According to HSE06, La_Si near the SiO₂/Si₃N₄ interface (1.8 Å into the amorphous SiO2 from interface 2, at a site bonded to 1 N + 3 O) (remark: one site in one model; shallow levels aren't counted) has a thermodynamically stable charge state with EF at the valence band maximum of amorphous Si₃N₄ of 0.00 e and an equilibrium charge state at EF = EC in a-Si₃N₄ of -1 e.

At the HISS level, H interstitial near the amorphous Al₂O₃/amorphous Si₃N₄ interface (2.3 Å into the amorphous Si3N4 from interface 2, bonded to 1 N at charge +1, bonded to 1 Al + 1 Si at charge -1) (remark: one site in one model; shallow levels aren't counted; its depth differs with its charge) shows a thermodynamically stable charge state with EF at the valence band maximum of amorphous Si₃N₄ of 1 e and an equilibrium charge state at EF = EC in a-Si₃N₄ of -1 e.